DFT results

[harmonic transition-state theory on RPBE//rev-vdW-DF2] the reaction C2H4* → CH2CH* + H* on Si-terminated ZrSi2(021) (axes c < a < b) (remark: the barrier may be too low, as DFT didn't follow the whole path): log10 of the forward rate constant in s⁻¹ at 200 °C = 3.9, log10 of the forward rate constant in s⁻¹ at 300 °C = 5.5, log10 of the forward rate constant in s⁻¹ at 400 °C = 6.6, base-10 logarithm of the per-site reverse rate constant in s⁻¹ at 300 °C and unit coverages = 2.1, log10 of the reaction probability per incident gas molecule at 300 °C = -7.2
[PBEsol] monoclinic (P21/c) Hf0.5Zr0.5O2 with Lu on 12.5% of the cation sites and Nb on 12.5% of the cation sites, stress-free, one quasi-random Hf12Zr12Lu4Nb4O64 cell: mean static relative permittivity at constant strain = 20.8, lowest eigenvalue of the clamped static dielectric tensor = 16.7, intermediate principal clamped static permittivity ε^S = 21.7, largest eigenvalue of the static dielectric tensor at fixed strain = 24.0
[PBE0-D3(BJ)] gas-phase reaction Pd(PMe3)4 → Pd(PMe3)3 + PMe3 (remark: not checked against measurements): bond strength as the dissociation enthalpy at T = 298 K = 91.5 kJ/mol, ΔrS(298 K, 1 bar) = 211 J/(mol K)
[HSE06-D3(BJ)//r²SCAN+rVV10] hydroxylated anatase TiO2(001) surface with a terminal OH density of 4.7 nm⁻², reaction O-H* + TiCl4 → O-TiCl3* + HCl (first ligand exchange), 1.28 nm² surface cell (remark: r2SCAN+rVV10 missed its lab check on barriers; a more strongly bound state lies off this path; other bonds change too): activation barrier relative to the adsorbed state = 0.23 eV, overall energy barrier including desorption (largest rise from any state to a later one) = 0.65 eV